Calculated properties

Pt2 Rh1, slab cut parallel to the (001) plane, thickness ≈ 12 Å, Pd substituted for the outermost Pt | DFT (LDA) | N(E) within ~0.2 eV of E<sub>F</sub>: 1.816 states/eV per atom
Hf2 Si2 W1 (space group P4/mbm), (101) face, d<sub>slab</sub> = 13.0 Å | r²SCAN+rVV10+SOC | N(E) within ~0.2 eV of E<sub>F</sub>: 0.418 states/eV per atom
MnP-type nickel monosilicide (space group Pnma), (001) face, d<sub>slab</sub> = 5.5 Å | HSEsol | N(E) within ~0.2 eV of E<sub>F</sub>: 0.380 states/eV per atom
Ca3 Cu1 Rh1 (space group Pmmn), (001) face, d<sub>slab</sub> = 6.5 Å | DFT-r2SCAN (remark: doubtful) | N(E) within ~0.2 eV of E<sub>F</sub>: 0.295 states/eV per atom
Au1 Mg8 Rh2 (space group C2/m), (001) face, d<sub>slab</sub> = 6.2 Å | DFT-r2SCAN | N(E) within ~0.2 eV of E<sub>F</sub>: 0.449 states/eV per atom
In3 Ir1 (space group Pnma), (010) face, d<sub>slab</sub> = 4.2 Å | DFT-PBEsol | N(E) within ~0.2 eV of E<sub>F</sub>: 0.761 states/eV per atom
Cu1 Ga1 U1 (space group P6<sub>3</sub>/mmc) | PBEsol+SOC (remark: doubtful) | N(E) within ~0.2 eV of E<sub>F</sub>: 2.409 states/eV per atom | max. atomic spin moment m<sub>s</sub>: 0.001 Bohr magnetons
Mo1 W2 (space group Cmcm), (001) face, d<sub>slab</sub> = 11.1 Å | vdW-DF2 (remark: doubtful) | N(E) within ~0.2 eV of E<sub>F</sub>: 0.751 states/eV per atom
Ag1 Au1 Sr1 (space group Pnma), (110) face, d<sub>slab</sub> = 4.0 Å | HISS | N(E) within ~0.2 eV of E<sub>F</sub>: 0.223 states/eV per atom
Co2 Ge2 Tm1 (space group I4/mmm) | LDA+U | N(E) within ~0.2 eV of E<sub>F</sub>: 1.249 states/eV per atom | spin polarisation near the Fermi level: -49.95 % | max. atomic spin moment m<sub>s</sub>: 1.799 Bohr magnetons
Hf3CoGe2 (space group Pnma), (100) surface, 15.8 Å film | optB88-vdW | N(E) within ~0.2 eV of E<sub>F</sub>: 0.712 states/eV per atom
Ag1 Al3 Ti2 (space group P3m1), (11-20) face, d<sub>slab</sub> = 5.8 Å | DFT-PBEsol | N(E) within ~0.2 eV of E<sub>F</sub>: 0.801 states/eV per atom
Ge2 La1 Pt1 (space group Cmcm), (001) face, d<sub>slab</sub> = 4.4 Å | DFT-PBEsol | N(E) within ~0.2 eV of E<sub>F</sub>: 1.016 states/eV per atom
Mn2AgAl3 (space group P4/mmm) | DFT-r2SCAN | N(E) within ~0.2 eV of E<sub>F</sub>: 0.413 states/eV per atom | spin polarisation near the Fermi level: -8.01 % | max. atomic spin moment m<sub>s</sub>: 2.861 Bohr magnetons
Au2 In1 Ni1, slab cut parallel to the (100) plane, approximately 8 Å in thickness, {110}-oriented in the parent tetragonal frame, silver in place of the outermost indium | DFT-PBEsol (remark: doubtful) | N(E) within ~0.2 eV of E<sub>F</sub>: 0.534 states/eV per atom
Ba1 Mg1, slab cut parallel to the (101) plane, thickness ≈ 12 Å, La substituted for the outermost Ba | DFT-HSE06 | N(E) within ~0.2 eV of E<sub>F</sub>: 0.894 states/eV per atom
hexagonal zirconium(II) oxide, (10-10) face, d<sub>slab</sub> = 12.1 Å | v2-sregTM | N(E) within ~0.2 eV of E<sub>F</sub>: 0.489 states/eV per atom
In3 La3 Ni1 Pt2 (space group P-62m), (10-10) face, d<sub>slab</sub> = 6.6 Å | r²SCAN+rVV10 | N(E) within ~0.2 eV of E<sub>F</sub>: 0.764 states/eV per atom
C1 Si3 Sn2 (space group Cm), (010) face, d<sub>slab</sub> = 7.7 Å | r²SCAN+SOC | N(E) within ~0.2 eV of E<sub>F</sub>: 0.450 states/eV per atom
V8Mo4Cr (space group C2/m), (110) surface, 7.6 Å film | DFT-HSE06 | N(E) within ~0.2 eV of E<sub>F</sub>: 0.733 states/eV per atom
Co1 Fe6 (space group I4/mmm) | PBEsol+SOC | N(E) within ~0.2 eV of E<sub>F</sub>: 0.810 states/eV per atom | max. atomic spin moment m<sub>s</sub>: 2.535 Bohr magnetons | maximum absolute site-resolved orbital moment m<sub>orb</sub>: 0.069 Bohr magnetons
C2 Hf3 Nb1 Si2 (space group P3m1) | optB88-vdW | N(E) within ~0.2 eV of E<sub>F</sub>: 0.465 states/eV per atom
Mg1 Pd2 Zr1 (space group P4/mmm), (110) face, d<sub>slab</sub> = 4.5 Å | mBEEF | N(E) within ~0.2 eV of E<sub>F</sub>: 0.532 states/eV per atom
ZrTiZnGa (space group I-4m2), (100) surface, 6.2 Å film | DFT-r2SCAN | N(E) within ~0.2 eV of E<sub>F</sub>: 1.005 states/eV per atom
Al1 C2 Hf4 Se1 (space group P-6m2) | DFT-HSE06 | N(E) within ~0.2 eV of E<sub>F</sub>: 0.146 states/eV per atom
Pd3 Se1 (space group Cmcm), (100) face, d<sub>slab</sub> = 11.5 Å | TM | N(E) within ~0.2 eV of E<sub>F</sub>: 0.614 states/eV per atom
indium monoantimonide-IV (space group Cmcm), (110) face, d<sub>slab</sub> = 13.0 Å | MS1 (remark: doubtful) | N(E) within ~0.2 eV of E<sub>F</sub>: 0.486 states/eV per atom
Mo1 N1 Ti1 (space group I4<sub>1</sub>md) | DFT-r2SCAN | N(E) within ~0.2 eV of E<sub>F</sub>: 0.692 states/eV per atom
As2 Ca6 Ni1 (space group P-62m), (10-10) face, d<sub>slab</sub> = 20.4 Å | DFT-HSE06 | N(E) within ~0.2 eV of E<sub>F</sub>: 0.380 states/eV per atom
Ga2 La1 Mg1 Ni2 (space group P-3m1), (11-20) face, d<sub>slab</sub> = 8.4 Å | vdW-DF-C09 | N(E) within ~0.2 eV of E<sub>F</sub>: 0.766 states/eV per atom
Ga1 In1 Zn1 (space group C2/m) | DFT-r2SCAN | N(E) within ~0.2 eV of E<sub>F</sub>: 0.324 states/eV per atom
BaPtIn3 (space group P4/nmm), (100) surface, 4.8 Å film | HSE12s (remark: doubtful) | N(E) within ~0.2 eV of E<sub>F</sub>: 0.472 states/eV per atom